First-principles data

When the etch step (*O)2SiF2 + HCl(g) → (*O)SiClF2 + *OH (HCl breaking the Si-O back bond; once the site has reacted with 1 HF) on SiO₂ (amorphous, F coverage 4.1 nm⁻²) (fourfold-coordinated Si, initially 1.56/1.57 Å from its F neighbors and 1.60/1.60 Å from its O neighbors, 1.60 Å bond dissociates, 1.45 nm² simulation cell) is calculated with r2SCAN+rVV10 (remark: one patch of a glass that a learned potential made; one site of one small amorphous model; the surface is metastable, as it has a lower form), the length of the new silicon–chlorine bond in the reaction product is 2.01 Å and the length of the new oxygen–hydrogen bond in the reaction product is 0.96 Å. When the etch step (*N)2SiF2 + HCl(g) + NH3(g) → (*N)SiClF2 + *NH + NH3(g) (HCl breaking the Si-N back bond, with NH3 as the proton's relay; once the site has reacted with 1 HF; the site also has a dative bond to *NH2) on NH₂/NH-terminated β-Si₃N₄(0001) (6.0 NH₂/nm², 6.0 NH/nm²) (simulation cell of 1.50 nm²) is calculated with r2SCAN+rVV10 (remark: other bonds change too), the length of the new silicon–chlorine bond in the reaction product is 2.06 Å and the length of the new nitrogen–hydrogen bond in the reaction product is 1.02 Å.